DFT (r2SCAN) run on CaMn2Sb2 in P-3m1 finished: highest hole effective mass in any crystal direction = 1.21 mₑ, energy separation to the next band at the valence band maximum = 0.00 eV, minimum energy separation to the next conduction band for states near the CBM = 0.66 eV, minimum energy spacing between the highest and second-highest valence bands near the band edge = 0.00 eV
r2SCAN+rVV10 run on Sn₄OSe₃ in Pmn2₁ finished: highest hole effective mass in any crystal direction = 7.59 mₑ, energy separation to the next band at the valence band maximum = 0.10 eV, minimum energy separation to the next conduction band for states near the CBM = 0.59 eV, minimum energy spacing between the highest and second-highest valence bands near the band edge = 0.03 eV, average in-plane electron effective mass = 0.64 mₑ
DFT (r2SCAN) run on rutile-type SiO₂ finished: highest hole effective mass in any crystal direction = 1.83 mₑ, energy separation to the next band at the valence band maximum = 0.88 eV, minimum energy separation to the next conduction band for states near the CBM = 1.11 eV, minimum energy spacing between the highest and second-highest valence bands near the band edge = 0.80 eV
DFT (r2SCAN) run on LiCaFeAs₂ in Cmc2₁ finished: highest hole effective mass in any crystal direction = 4.81 mₑ, energy separation to the next band at the valence band maximum = 0.03 eV, minimum energy separation to the next conduction band for states near the CBM = 0.12 eV, minimum energy spacing between the highest and second-highest valence bands near the band edge = 0.00 eV, splitting between the spin-up and spin-down conduction band minima = 0.00 eV, depth of the highest opposite-spin valence state below the valence band maximum = 0.00 eV